{"formula": "the gas-phase dissociative ionization e⁻ + AlMe(OMe)2 → Al(OMe)2 + CH3⁺ + 2 e⁻", "xc": "CCSD(T)//ωB97X-D3(BJ)", "remark": "not checked against measurements", "reaction threshold energy from thermochemistry at 0 K [eV]": 13.41}
{"formula": "the gas-phase dissociative electron attachment e⁻ + AlMeF2 → AlMeF + F⁻", "xc": "B2GP-PLYP-D3(BJ)//ωB97X-D3(BJ)", "remark": "not checked against measurements", "reaction threshold energy from thermochemistry at 0 K [eV]": 3.42}